DD-RSH-CAM run on GaP, substitutional germanium on the phosphorus site (Ge_P) (remark: this method missed its lab check on levels) finished: photoluminescence linewidth at 300 K for recombination of a conduction-band electron with the defect in charge state 0 = 0.28 eV
rev-vdW-DF2//r²SCAN+rVV10 run on bare NiAl(110) following oxygen adsorption, 4.3 × 10¹⁴ cm⁻² O added, 0.92 nm² cell (remark: r2SCAN+rVV10 missed its lab check on level shifts) finished: electronic work function = 5.19 eV, work function change relative to the unmodified surface = 0.30 eV